Relaxed structures from a DFT study of these cases:
- a layer of atomic O on the Si-terminated ZrSi2(021) surface; axes c < a < b, 4.9 O atoms/nm²
- subsurface interstitial O under the Si-terminated ZrSi2(021) surface; axes c < a < b
- inward diffusion of O at the Si-terminated ZrSi2(021) surface; axes c < a < b
- outward diffusion of O at the Si-terminated ZrSi2(021) surface; axes c < a < b
- the transition state for diffusion of O into the Si-terminated ZrSi2(021) surface; axes c < a < b

They can include metastable forms, forms that only their symmetry keeps from distorting, and reference structures, such as a clean host or a free molecule. Many lattices were held, and may come from another functional. Learned potentials proposed many of the starting structures, and made any amorphous part.

A slab (3 O, 32 Si and 16 Zr atoms), relaxed in rev-vdW-DF2 with the first 16 atoms held:
51
Lattice="8.4584 0 0 -1.6152 7.2137 0 0 0 25.7" pbc="T T F"
Si 7.926 1.775 5.5
Si 7.119 5.381 5.5
Si 4.59 1.028 5.852
Si 3.782 4.634 5.852
Zr 1.922 0.43 6.544
Zr 1.115 4.037 6.544
Zr 6.049 3.248 6.8
Zr 5.241 6.855 6.8
Si 3.381 2.651 7.493
Si 2.574 6.258 7.493
Si 0.045 1.904 7.844
Si -0.763 5.511 7.844
Si 6.331 1.417 8.789
Si 5.524 5.024 8.789
Si 2.995 0.67 9.141
Si 2.187 4.277 9.141
Zr 0.321 0.071 9.849
Zr -0.487 3.679 9.849
Zr 4.461 2.894 10.138
Zr 3.653 6.5 10.14
Si 1.794 2.296 10.788
Si 0.986 5.907 10.794
Si 6.899 1.546 11.145
Si 6.085 5.152 11.146
Si 4.739 1.065 12.105
Si 3.926 4.667 12.104
Si 1.399 0.314 12.45
Si 0.589 3.922 12.454
Zr 6.388 3.325 13.146
Zr 5.584 6.936 13.145
Zr 2.869 2.54 13.404
Zr 2.073 6.148 13.407
Si 0.218 1.949 14.119
Si -0.59 5.549 14.108
Si 5.28 1.191 14.455
Si 4.502 4.795 14.457
Si 3.124 0.719 15.409
Si 2.33 4.295 15.402
Si 7.407 3.604 15.77
Si 6.633 7.124 15.764
Zr 4.688 2.961 16.432
Zr 3.915 6.551 16.393
Zr 0.455 5.783 16.833
Zr 1.218 2.17 17.006
Si 6.988 1.566 17.187
Si 6.274 5.207 17.344
Si 3.702 0.787 17.801
Si 2.88 4.478 17.806
O 2.114 0.382 18.199
O 1.263 4.17 18.19
O -0.331 1.819 18.337

A slab (3 O, 32 Si and 16 Zr atoms), relaxed in rev-vdW-DF2 with the first 16 atoms held:
51
Lattice="8.4584 0 0 -1.6152 7.2137 0 0 0 25.7" pbc="T T F"
Si 7.926 1.775 5.5
Si 7.119 5.381 5.5
Si 4.59 1.028 5.852
Si 3.782 4.634 5.852
Zr 1.922 0.43 6.544
Zr 1.115 4.037 6.544
Zr 6.049 3.248 6.8
Zr 5.241 6.855 6.8
Si 3.381 2.651 7.493
Si 2.574 6.258 7.493
Si 0.045 1.904 7.844
Si -0.763 5.511 7.844
Si 6.331 1.417 8.789
Si 5.524 5.024 8.789
Si 2.995 0.67 9.141
Si 2.187 4.277 9.141
Zr 0.325 0.073 9.854
Zr -0.484 3.678 9.852
Zr 4.46 2.895 10.141
Zr 3.648 6.498 10.142
Si 1.796 2.298 10.79
Si 0.987 5.903 10.794
Si 6.889 1.541 11.138
Si 6.084 5.153 11.137
Si 4.718 1.055 12.099
Si 3.927 4.671 12.112
Si 1.402 0.317 12.449
Si 0.595 3.917 12.451
Zr 6.381 3.328 13.127
Zr 5.583 6.93 13.141
Zr 2.87 2.545 13.423
Zr 2.055 6.137 13.44
Si 0.218 1.946 14.082
Si -0.6 5.547 14.13
Si 5.323 1.191 14.412
Si 4.509 4.806 14.458
Si 3.174 0.712 15.414
Si 2.361 4.319 15.471
Si 7.403 3.538 15.694
Si 6.617 7.175 15.741
Zr 4.703 2.91 16.361
Zr 3.89 6.602 16.372
Zr 1.219 2.171 16.825
Zr 0.462 5.78 16.852
Si 7.015 1.59 17.263
Si 6.15 5.152 17.27
Si 3.464 0.785 17.743
Si 2.799 4.419 17.815
O 4.597 4.827 18.034
O -0.178 1.917 18.299
O -1.026 5.393 18.251

A slab (3 O, 32 Si and 16 Zr atoms), relaxed in rev-vdW-DF2 with the first 16 atoms held:
51
Lattice="8.4584 0 0 -1.6152 7.2137 0 0 0 25.7" pbc="T T F"
Si 7.926 1.775 5.5
Si 7.119 5.381 5.5
Si 4.59 1.028 5.852
Si 3.782 4.634 5.852
Zr 1.922 0.43 6.544
Zr 1.115 4.037 6.544
Zr 6.049 3.248 6.8
Zr 5.241 6.855 6.8
Si 3.381 2.651 7.493
Si 2.574 6.258 7.493
Si 0.045 1.904 7.844
Si -0.763 5.511 7.844
Si 6.331 1.417 8.789
Si 5.524 5.024 8.789
Si 2.995 0.67 9.141
Si 2.187 4.277 9.141
Zr 0.322 0.071 9.85
Zr -0.485 3.679 9.851
Zr 4.457 2.892 10.143
Zr 3.651 6.5 10.144
Si 1.792 2.296 10.791
Si 0.986 5.906 10.791
Si 6.893 1.544 11.141
Si 6.084 5.152 11.142
Si 4.722 1.059 12.101
Si 3.922 4.667 12.107
Si 1.401 0.315 12.441
Si 0.596 3.922 12.451
Zr 6.383 3.323 13.136
Zr 5.581 6.933 13.145
Zr 2.871 2.527 13.426
Zr 2.055 6.154 13.43
Si 0.213 1.944 14.1
Si -0.599 5.548 14.104
Si 5.272 1.183 14.432
Si 4.494 4.795 14.451
Si 2.377 4.317 15.425
Si 3.08 0.693 15.453
Si 7.408 3.541 15.701
Si 6.621 7.177 15.734
Zr 4.71 2.913 16.394
Zr 3.88 6.588 16.384
Zr 1.189 2.272 16.932
Zr 0.424 5.661 16.925
Si 6.152 5.178 17.23
Si 6.96 1.542 17.29
Si 3.434 0.766 17.771
Si 2.954 4.455 17.829
O 1.345 4.095 18.206
O -0.251 1.805 18.327
O -1.096 5.457 18.306

A slab (3 O, 32 Si and 16 Zr atoms), relaxed in rev-vdW-DF2 with the first 16 atoms held:
51
Lattice="8.4584 0 0 -1.6152 7.2137 0 0 0 25.7" pbc="T T F"
Si 7.926 1.775 5.5
Si 7.119 5.381 5.5
Si 4.59 1.028 5.852
Si 3.782 4.634 5.852
Zr 1.922 0.43 6.544
Zr 1.115 4.037 6.544
Zr 6.049 3.248 6.8
Zr 5.241 6.855 6.8
Si 3.381 2.651 7.493
Si 2.574 6.258 7.493
Si 0.045 1.904 7.844
Si -0.763 5.511 7.844
Si 6.331 1.417 8.789
Si 5.524 5.024 8.789
Si 2.995 0.67 9.141
Si 2.187 4.277 9.141
Zr 0.328 0.073 9.844
Zr -0.483 3.679 9.847
Zr 4.461 2.895 10.14
Zr 3.651 6.497 10.144
Si 1.799 2.291 10.797
Si 0.987 5.903 10.794
Si 6.896 1.539 11.138
Si 6.082 5.153 11.138
Si 4.725 1.065 12.103
Si 3.935 4.671 12.122
Si 1.404 0.318 12.442
Si 0.597 3.919 12.451
Zr 6.386 3.309 13.119
Zr 5.589 6.938 13.139
Zr 2.869 2.535 13.449
Zr 2.061 6.164 13.423
Si 0.223 1.944 14.127
Si -0.611 5.526 14.06
Si 5.282 1.168 14.438
Si 4.567 4.801 14.476
Si 2.406 4.378 15.398
Si 3.107 0.709 15.476
Si 7.404 3.549 15.705
Si 6.63 7.147 15.796
Zr 4.744 2.896 16.443
Zr 3.934 6.559 16.423
Zr 0.399 5.678 16.697
Zr 1.313 2.376 17.073
Si 7.035 1.554 17.245
Si 6.233 5.164 17.296
Si 3.47 0.507 17.792
O 3.299 3.103 18.058
Si 2.831 4.738 18.077
O 1.18 4.395 18.217
O -0.203 1.885 18.323

A slab (3 O, 32 Si and 16 Zr atoms), relaxed in rev-vdW-DF2 with the first 16 atoms held:
51
Lattice="8.4584 0 0 -1.6152 7.2137 0 0 0 25.7" pbc="T T F"
Si 7.926 1.775 5.5
Si 7.119 5.381 5.5
Si 4.59 1.028 5.852
Si 3.782 4.634 5.852
Zr 1.922 0.43 6.544
Zr 1.115 4.037 6.544
Zr 6.049 3.248 6.8
Zr 5.241 6.855 6.8
Si 3.381 2.651 7.493
Si 2.574 6.258 7.493
Si 0.045 1.904 7.844
Si -0.763 5.511 7.844
Si 6.331 1.417 8.789
Si 5.524 5.024 8.789
Si 2.995 0.67 9.141
Si 2.187 4.277 9.141
Zr 0.326 0.073 9.844
Zr -0.484 3.68 9.848
Zr 4.461 2.896 10.14
Zr 3.653 6.498 10.141
Si 1.797 2.293 10.795
Si 0.99 5.91 10.795
Si 6.892 1.542 11.137
Si 6.087 5.156 11.138
Si 4.725 1.058 12.106
Si 3.947 4.671 12.128
Si 1.403 0.319 12.444
Si 0.594 3.925 12.455
Zr 6.377 3.32 13.12
Zr 5.581 6.938 13.133
Zr 2.871 2.536 13.422
Zr 2.071 6.15 13.428
Si 0.207 1.968 14.104
Si -0.604 5.532 14.078
Si 5.275 1.198 14.442
Si 4.575 4.803 14.492
Si 3.107 0.711 15.443
Si 2.462 4.33 15.46
Si 7.345 3.579 15.733
Si 6.631 7.19 15.745
Zr 3.912 6.6 16.407
Zr 4.692 2.93 16.554
Zr 0.435 5.669 16.734
Zr 1.185 2.293 16.894
Si 7.015 1.532 17.271
Si 6.269 5.336 17.326
Si 3.382 0.643 17.763
Si 2.957 4.737 18.094
O 1.338 4.271 18.155
O -0.229 1.888 18.329
O 3.912 3.454 18.438

A slab (3 O, 32 Si and 16 Zr atoms), relaxed in rev-vdW-DF2 with the first 16 atoms held:
51
Lattice="8.4584 0 0 -1.6152 7.2137 0 0 0 25.7" pbc="T T F"
Si 7.926 1.775 5.5
Si 7.119 5.381 5.5
Si 4.59 1.028 5.852
Si 3.782 4.634 5.852
Zr 1.922 0.43 6.544
Zr 1.115 4.037 6.544
Zr 6.049 3.248 6.8
Zr 5.241 6.855 6.8
Si 3.381 2.651 7.493
Si 2.574 6.258 7.493
Si 0.045 1.904 7.844
Si -0.763 5.511 7.844
Si 6.331 1.417 8.789
Si 5.524 5.024 8.789
Si 2.995 0.67 9.141
Si 2.187 4.277 9.141
Zr 0.325 0.073 9.85
Zr -0.48 3.68 9.845
Zr 4.458 2.894 10.14
Zr 3.653 6.501 10.141
Si 1.797 2.296 10.798
Si 0.991 5.911 10.803
Si 6.894 1.548 11.132
Si 6.079 5.15 11.134
Si 4.73 1.064 12.108
Si 3.92 4.662 12.106
Si 1.402 0.318 12.452
Si 0.594 3.921 12.466
Zr 6.381 3.326 13.111
Zr 5.583 6.936 13.12
Zr 2.866 2.526 13.437
Zr 2.067 6.157 13.438
Si 0.198 1.949 14.101
Si -0.598 5.551 14.098
Si 5.297 1.22 14.446
Si 4.541 4.789 14.444
Si 2.413 4.308 15.444
Si 3.138 0.722 15.497
Si 7.344 3.564 15.74
Si 6.622 7.134 15.753
Zr 3.95 6.583 16.316
Zr 4.665 2.983 16.497
Zr 1.143 2.215 16.835
Zr 0.452 5.65 16.778
Si 6.951 1.545 17.286
Si 6.275 5.202 17.328
Si 3.474 0.733 17.879
O 1.222 4.108 18.132
Si 2.862 4.482 18.09
O 2.683 6.259 18.144
O -0.245 1.768 18.314

A slab (3 O, 32 Si and 16 Zr atoms), relaxed in rev-vdW-DF2 with the first 16 atoms held:
51
Lattice="8.4584 0 0 -1.6152 7.2137 0 0 0 25.7" pbc="T T F"
Si 7.926 1.775 5.5
Si 7.119 5.381 5.5
Si 4.59 1.028 5.852
Si 3.782 4.634 5.852
Zr 1.922 0.43 6.544
Zr 1.115 4.037 6.544
Zr 6.049 3.248 6.8
Zr 5.241 6.855 6.8
Si 3.381 2.651 7.493
Si 2.574 6.258 7.493
Si 0.045 1.904 7.844
Si -0.763 5.511 7.844
Si 6.331 1.417 8.789
Si 5.524 5.024 8.789
Si 2.995 0.67 9.141
Si 2.187 4.277 9.141
Zr 0.325 0.072 9.842
Zr -0.483 3.682 9.845
Zr 4.463 2.892 10.139
Zr 3.655 6.503 10.138
Si 1.794 2.292 10.792
Si 0.99 5.912 10.793
Si 6.902 1.546 11.145
Si 6.08 5.151 11.143
Si 4.756 1.067 12.13
Si 3.926 4.667 12.107
Si 1.398 0.317 12.445
Si 0.59 3.929 12.447
Zr 6.373 3.322 13.138
Zr 5.574 6.932 13.142
Zr 2.87 2.527 13.406
Zr 2.069 6.162 13.414
Si 0.206 1.954 14.112
Si -0.603 5.537 14.085
Si 5.314 1.197 14.495
Si 4.516 4.79 14.476
Si 2.368 4.299 15.359
Si 3.173 0.743 15.476
Si 7.356 3.589 15.74
Si 6.616 7.195 15.747
Zr 3.942 6.479 16.468
Zr 4.649 3.072 16.588
Zr 0.529 5.697 16.72
Zr 1.173 2.303 16.894
Si 6.945 1.55 17.288
Si 6.402 5.326 17.302
Si 3.419 0.734 17.83
O 3.849 4.515 17.983
O 1.238 4.249 18.14
O -0.255 1.865 18.311
Si 2.557 4.894 19.001

A slab (3 O, 32 Si and 16 Zr atoms), relaxed in rev-vdW-DF2 with the first 16 atoms held:
51
Lattice="8.4584 0 0 -1.6152 7.2137 0 0 0 25.7" pbc="T T F"
Si 7.926 1.775 5.5
Si 7.119 5.381 5.5
Si 4.59 1.028 5.852
Si 3.782 4.634 5.852
Zr 1.922 0.43 6.544
Zr 1.115 4.037 6.544
Zr 6.049 3.248 6.8
Zr 5.241 6.855 6.8
Si 3.381 2.651 7.493
Si 2.574 6.258 7.493
Si 0.045 1.904 7.844
Si -0.763 5.511 7.844
Si 6.331 1.417 8.789
Si 5.524 5.024 8.789
Si 2.995 0.67 9.141
Si 2.187 4.277 9.141
Zr -0.485 3.68 9.845
Zr 0.323 0.069 9.851
Zr 4.455 2.893 10.143
Zr 3.65 6.496 10.144
Si 1.792 2.289 10.792
Si 0.99 5.908 10.791
Si 6.898 1.552 11.14
Si 6.081 5.139 11.137
Si 4.745 1.067 12.112
Si 3.917 4.664 12.108
Si 0.613 3.956 12.431
Si 1.389 0.313 12.467
Zr 5.558 6.907 13.089
Zr 6.395 3.334 13.158
Zr 2.87 2.531 13.406
Zr 2.066 6.158 13.436
Si 0.201 1.968 14.042
Si -0.551 5.555 14.061
Si 5.282 1.202 14.448
Si 4.497 4.802 14.462
Si 2.37 4.276 15.424
Si 3.102 0.756 15.479
Si 6.534 6.767 15.689
O 0.068 1.324 15.809
Si 7.265 3.806 15.839
Zr 4.708 2.964 16.426
Zr 3.898 6.609 16.405
Zr 0.56 5.669 16.767
Si 7.028 1.594 17.124
Zr 1.346 2.422 17.258
Si 6.347 5.325 17.561
Si 3.488 0.762 17.808
Si 3.037 4.589 17.888
O -0.279 1.788 18.291
O 1.38 4.268 18.292

A slab (3 O, 32 Si and 16 Zr atoms), relaxed in rev-vdW-DF2 with the first 16 atoms held:
51
Lattice="8.4584 0 0 -1.6152 7.2137 0 0 0 25.7" pbc="T T F"
Si 7.926 1.775 5.5
Si 7.119 5.381 5.5
Si 4.59 1.028 5.852
Si 3.782 4.634 5.852
Zr 1.922 0.43 6.544
Zr 1.115 4.037 6.544
Zr 6.049 3.248 6.8
Zr 5.241 6.855 6.8
Si 3.381 2.651 7.493
Si 2.574 6.258 7.493
Si 0.045 1.904 7.844
Si -0.763 5.511 7.844
Si 6.331 1.417 8.789
Si 5.524 5.024 8.789
Si 2.995 0.67 9.141
Si 2.187 4.277 9.141
Zr 0.328 0.084 9.866
Zr -0.488 3.67 9.866
Zr 4.45 2.9 10.134
Zr 3.646 6.494 10.128
Si 1.8 2.284 10.82
Si 1.009 5.878 10.826
Si 6.853 1.529 11.102
Si 6.084 5.16 11.14
Si 4.752 1.059 12.123
Si 3.946 4.692 12.129
Si 1.474 0.262 12.427
Si 0.651 3.968 12.431
Zr 6.357 3.371 13.14
Zr 5.636 6.893 13.182
Zr 2.888 2.538 13.428
Zr 2.095 6.149 13.44
O 7.631 1.79 13.733
Si -0.524 5.412 14.137
Si 0.646 1.523 14.438
Si 5.229 1.171 14.462
Si 4.551 4.811 14.494
Si 3.144 0.703 15.509
Si 2.435 4.322 15.45
Si 7.36 3.681 15.883
Si 6.666 6.952 15.891
Zr 3.963 6.601 16.426
Zr 4.735 2.922 16.451
Zr 0.563 5.685 16.835
Zr 1.288 2.32 17.055
Si 7.042 1.574 17.19
Si 6.359 5.162 17.543
Si 3.491 0.761 17.836
Si 3.008 4.509 17.882
O 1.362 4.189 18.239
O -0.238 1.816 18.319

A slab (3 O, 32 Si and 16 Zr atoms), relaxed in rev-vdW-DF2 with the first 16 atoms held:
51
Lattice="8.4584 0 0 -1.6152 7.2137 0 0 0 25.7" pbc="T T F"
Si 7.926 1.775 5.5
Si 7.119 5.381 5.5
Si 4.59 1.028 5.852
Si 3.782 4.634 5.852
Zr 1.922 0.43 6.544
Zr 1.115 4.037 6.544
Zr 6.049 3.248 6.8
Zr 5.241 6.855 6.8
Si 3.381 2.651 7.493
Si 2.574 6.258 7.493
Si 0.045 1.904 7.844
Si -0.763 5.511 7.844
Si 6.331 1.417 8.789
Si 5.524 5.024 8.789
Si 2.995 0.67 9.141
Si 2.187 4.277 9.141
Zr 0.32 0.076 9.854
Zr -0.484 3.688 9.851
Zr 4.456 2.892 10.147
Zr 3.658 6.497 10.133
Si 1.787 2.307 10.835
Si 0.998 5.936 10.755
Si 6.878 1.536 11.139
Si 6.072 5.142 11.134
Si 4.749 1.034 12.123
Si 3.909 4.681 12.115
Si 1.423 0.266 12.42
Si 0.632 3.969 12.41
Zr 6.298 3.343 13.134
Zr 5.562 6.862 13.154
Zr 2.982 2.497 13.429
Zr 2.053 6.138 13.438
O -0.107 2.782 13.498
Si -0.63 5.535 14.117
Si 0.558 1.477 14.346
Si 5.36 1.183 14.48
Si 4.485 4.79 14.5
Si 2.348 4.271 15.414
Si 3.163 0.713 15.477
Si 7.244 3.68 15.897
Si 6.542 7.015 15.859
Zr 3.882 6.552 16.437
Zr 4.639 2.909 16.47
Zr 0.467 5.683 16.772
Zr 1.187 2.271 17.01
Si 6.945 1.573 17.224
Si 6.258 5.194 17.509
Si 3.393 0.727 17.809
Si 2.879 4.468 17.851
O 1.229 4.183 18.186
O -0.31 1.795 18.33

A slab (3 O, 32 Si and 16 Zr atoms), relaxed in rev-vdW-DF2 with the first 16 atoms held:
51
Lattice="8.4584 0 0 -1.6152 7.2137 0 0 0 25.7" pbc="T T F"
Si 7.926 1.775 5.5
Si 7.119 5.381 5.5
Si 4.59 1.028 5.852
Si 3.782 4.634 5.852
Zr 1.922 0.43 6.544
Zr 1.115 4.037 6.544
Zr 6.049 3.248 6.8
Zr 5.241 6.855 6.8
Si 3.381 2.651 7.493
Si 2.574 6.258 7.493
Si 0.045 1.904 7.844
Si -0.763 5.511 7.844
Si 6.331 1.417 8.789
Si 5.524 5.024 8.789
Si 2.995 0.67 9.141
Si 2.187 4.277 9.141
Zr -0.466 3.658 9.844
Zr 0.312 0.066 9.862
Zr 4.47 2.905 10.082
Zr 3.628 6.542 10.167
Si 1.783 2.284 10.819
Si 0.955 5.915 10.807
Si 6.196 5.085 11.136
Si 6.876 1.54 11.163
Si 4.662 1.239 12.136
Si 4.076 4.333 12.217
O 3.787 5.981 12.286
Si 1.368 0.311 12.478
Si 0.618 3.935 12.473
Zr 6.435 3.312 13.173
Zr 5.599 6.889 13.187
Zr 2.801 2.519 13.534
Zr 1.993 6.231 13.473
Si -0.598 5.527 14.145
Si 0.183 1.926 14.177
Si 5.278 1.195 14.497
Si 4.751 4.738 14.718
Si 3.11 0.718 15.537
Si 2.486 4.353 15.47
Si 7.401 3.562 15.805
Si 6.651 7.137 15.817
Zr 3.916 6.591 16.452
Zr 4.694 2.884 16.58
Zr 0.489 5.68 16.786
Zr 1.21 2.292 16.976
Si 7.015 1.527 17.304
Si 6.297 5.192 17.38
Si 3.405 0.72 17.867
Si 2.894 4.499 17.927
O 1.24 4.187 18.204
O -0.222 1.793 18.375

A slab (3 O, 32 Si and 16 Zr atoms), relaxed in rev-vdW-DF2 with the first 16 atoms held:
51
Lattice="8.4584 0 0 -1.6152 7.2137 0 0 0 25.7" pbc="T T F"
Si 7.926 1.775 5.5
Si 7.119 5.381 5.5
Si 4.59 1.028 5.852
Si 3.782 4.634 5.852
Zr 1.922 0.43 6.544
Zr 1.115 4.037 6.544
Zr 6.049 3.248 6.8
Zr 5.241 6.855 6.8
Si 3.381 2.651 7.493
Si 2.574 6.258 7.493
Si 0.045 1.904 7.844
Si -0.763 5.511 7.844
Si 6.331 1.417 8.789
Si 5.524 5.024 8.789
Si 2.995 0.67 9.141
Si 2.187 4.277 9.141
Zr 0.324 0.07 9.848
Zr -0.485 3.682 9.851
Zr 4.457 2.892 10.143
Zr 3.651 6.5 10.147
Si 1.796 2.292 10.792
Si 0.986 5.909 10.797
Si 6.898 1.545 11.137
Si 6.072 5.155 11.136
Si 4.736 1.061 12.117
Si 3.907 4.666 12.112
Si 1.408 0.302 12.447
Si 0.594 3.905 12.451
Zr 6.379 3.328 13.109
Zr 5.603 6.937 13.144
Zr 2.861 2.517 13.439
Zr 2.052 6.162 13.44
Si 0.197 1.961 14.087
Si -0.595 5.505 14.079
Si 5.333 1.201 14.449
Si 4.512 4.808 14.453
Si 2.387 4.322 15.417
Si 3.214 0.741 15.49
Si 7.416 3.521 15.697
Si 6.449 6.834 15.772
Zr 4.699 2.956 16.395
Zr 3.906 6.571 16.414
O 0.959 0.274 16.537
Zr 0.472 5.679 16.804
Zr 1.195 2.353 17.018
Si 6.86 1.586 17.275
Si 6.296 4.946 17.394
Si 3.571 0.803 17.849
Si 2.922 4.527 17.859
O 1.283 4.221 18.224
O -0.349 1.875 18.293

A slab (3 O, 32 Si and 16 Zr atoms), relaxed in rev-vdW-DF2 with the first 16 atoms held:
51
Lattice="8.4584 0 0 -1.6152 7.2137 0 0 0 25.7" pbc="T T F"
Si 7.926 1.775 5.5
Si 7.119 5.381 5.5
Si 4.59 1.028 5.852
Si 3.782 4.634 5.852
Zr 1.922 0.43 6.544
Zr 1.115 4.037 6.544
Zr 6.049 3.248 6.8
Zr 5.241 6.855 6.8
Si 3.381 2.651 7.493
Si 2.574 6.258 7.493
Si 0.045 1.904 7.844
Si -0.763 5.511 7.844
Si 6.331 1.417 8.789
Si 5.524 5.024 8.789
Si 2.995 0.67 9.141
Si 2.187 4.277 9.141
Zr 0.321 0.069 9.844
Zr -0.485 3.682 9.852
Zr 4.46 2.893 10.139
Zr 3.652 6.501 10.137
Si 1.786 2.295 10.804
Si 0.981 5.918 10.797
Si 6.896 1.554 11.139
Si 6.079 5.15 11.14
Si 4.747 1.067 12.118
Si 3.92 4.661 12.105
Si 1.398 0.315 12.437
Si 0.589 3.919 12.458
Zr 5.587 6.94 13.114
Zr 6.379 3.323 13.155
Zr 2.862 2.518 13.409
Zr 2.067 6.166 13.406
Si -0.602 5.568 14.078
Si 0.183 1.981 14.198
Si 4.514 4.803 14.449
Si 5.316 1.18 14.469
Si 2.377 4.315 15.376
Si 3.138 0.705 15.453
Si 6.693 7.188 15.664
Si 7.381 3.631 15.807
Zr 4.66 2.945 16.4
Zr 3.957 6.539 16.426
Zr 0.514 5.693 16.739
Zr 1.289 2.216 16.933
O 6.638 2.596 17.189
Si 6.325 5.398 17.271
Si 3.537 0.733 17.784
Si 7.146 1.063 17.755
Si 2.874 4.458 17.792
O 1.238 4.138 18.141
O 0.109 1.456 18.448

A slab (3 O, 32 Si and 16 Zr atoms), relaxed in rev-vdW-DF2 with the first 16 atoms held:
51
Lattice="8.4584 0 0 -1.6152 7.2137 0 0 0 25.7" pbc="T T F"
Si 7.926 1.775 5.5
Si 7.119 5.381 5.5
Si 4.59 1.028 5.852
Si 3.782 4.634 5.852
Zr 1.922 0.43 6.544
Zr 1.115 4.037 6.544
Zr 6.049 3.248 6.8
Zr 5.241 6.855 6.8
Si 3.381 2.651 7.493
Si 2.574 6.258 7.493
Si 0.045 1.904 7.844
Si -0.763 5.511 7.844
Si 6.331 1.417 8.789
Si 5.524 5.024 8.789
Si 2.995 0.67 9.141
Si 2.187 4.277 9.141
Zr 0.322 0.068 9.849
Zr -0.483 3.681 9.846
Zr 4.458 2.894 10.142
Zr 3.653 6.498 10.14
Si 1.792 2.288 10.793
Si 0.991 5.907 10.787
Si 6.9 1.554 11.142
Si 6.083 5.134 11.137
Si 4.751 1.063 12.118
Si 3.922 4.674 12.106
Si 0.608 3.965 12.449
Si 1.385 0.311 12.459
Zr 5.542 6.902 13.085
Zr 6.392 3.328 13.168
Zr 2.893 2.547 13.372
Zr 2.044 6.163 13.441
Si 0.225 1.932 13.994
Si -0.609 5.541 14.11
Si 5.299 1.209 14.464
Si 4.475 4.801 14.469
Si 2.315 4.261 15.411
Si 3.115 0.768 15.457
O 0.382 1.268 15.647
Si 6.462 6.895 15.691
Si 7.254 3.696 15.902
Zr 4.631 2.967 16.443
Zr 3.868 6.603 16.406
Zr 0.51 5.676 16.776
Zr 1.203 2.426 17.278
Si 6.741 1.612 17.439
Si 6.312 5.346 17.512
Si 3.381 0.763 17.785
Si 2.969 4.575 17.886
O -0.342 1.708 18.349
O 1.296 4.286 18.282

A slab (3 O, 32 Si and 16 Zr atoms), relaxed in rev-vdW-DF2 with the first 16 atoms held:
51
Lattice="8.4584 0 0 -1.6152 7.2137 0 0 0 25.7" pbc="T T F"
Si 7.926 1.775 5.5
Si 7.119 5.381 5.5
Si 4.59 1.028 5.852
Si 3.782 4.634 5.852
Zr 1.922 0.43 6.544
Zr 1.115 4.037 6.544
Zr 6.049 3.248 6.8
Zr 5.241 6.855 6.8
Si 3.381 2.651 7.493
Si 2.574 6.258 7.493
Si 0.045 1.904 7.844
Si -0.763 5.511 7.844
Si 6.331 1.417 8.789
Si 5.524 5.024 8.789
Si 2.995 0.67 9.141
Si 2.187 4.277 9.141
Zr 0.305 0.059 9.835
Zr -0.483 3.673 9.854
Zr 4.464 2.888 10.144
Zr 3.656 6.501 10.142
Si 1.809 2.27 10.747
Si 0.999 5.964 10.765
Si 6.903 1.548 11.176
Si 6.047 5.146 11.152
Si 4.743 1.041 12.118
Si 3.867 4.661 12.138
Si 1.378 0.223 12.421
Si 0.429 4.134 12.386
Zr 6.251 3.318 13.152
Zr 5.539 6.893 13.187
Zr 2.891 2.491 13.4
O 0.75 2.812 13.428
Zr 2.026 6.166 13.437
Si -0.669 5.5 14.139
Si 5.194 1.14 14.498
Si -0.027 1.75 14.516
Si 4.486 4.779 14.523
Si 2.948 0.704 15.463
Si 2.35 4.262 15.452
Si 7.268 3.527 15.782
Si 6.506 6.943 15.975
Zr 4.592 2.86 16.478
Zr 3.782 6.527 16.451
Zr 0.402 5.613 16.782
Zr 1.074 2.212 17.077
Si 6.844 1.461 17.361
Si 6.205 5.013 17.475
Si 3.295 0.694 17.796
Si 2.818 4.46 17.894
O 1.17 4.132 18.208
O 8.051 1.776 18.436

A slab (3 O, 32 Si and 16 Zr atoms), relaxed in rev-vdW-DF2 with the first 16 atoms held:
51
Lattice="8.4584 0 0 -1.6152 7.2137 0 0 0 25.7" pbc="T T F"
Si 7.926 1.775 5.5
Si 7.119 5.381 5.5
Si 4.59 1.028 5.852
Si 3.782 4.634 5.852
Zr 1.922 0.43 6.544
Zr 1.115 4.037 6.544
Zr 6.049 3.248 6.8
Zr 5.241 6.855 6.8
Si 3.381 2.651 7.493
Si 2.574 6.258 7.493
Si 0.045 1.904 7.844
Si -0.763 5.511 7.844
Si 6.331 1.417 8.789
Si 5.524 5.024 8.789
Si 2.995 0.67 9.141
Si 2.187 4.277 9.141
Zr 0.323 0.07 9.847
Zr -0.487 3.68 9.854
Zr 4.456 2.898 10.153
Zr 3.65 6.499 10.159
Si 1.802 2.299 10.773
Si 0.994 5.908 10.778
Si 6.883 1.538 11.14
Si 6.075 5.151 11.141
Si 4.732 1.062 12.14
Si 3.935 4.677 12.159
Si 1.408 0.284 12.41
Si 0.584 3.946 12.435
Zr 5.582 6.918 13.14
Zr 6.364 3.327 13.151
Zr 2.888 2.541 13.436
Zr 2.048 6.159 13.459
Si 0.091 1.903 13.838
Si -0.606 5.548 14.111
Si 5.33 1.18 14.497
Si 4.598 4.833 14.556
O 1.293 2.105 14.977
Si 3.208 0.687 15.499
Si 2.471 4.381 15.486
Si 7.31 3.614 15.813
Si 6.595 7.049 15.867
Zr 4.656 2.913 16.487
Zr 3.909 6.58 16.483
Zr 0.466 5.688 16.751
Zr 1.164 2.326 17.127
Si 7.018 1.561 17.171
Si 6.264 5.171 17.392
Si 3.386 0.753 17.812
Si 2.896 4.532 17.919
O 1.238 4.224 18.221
O -0.342 1.837 18.39
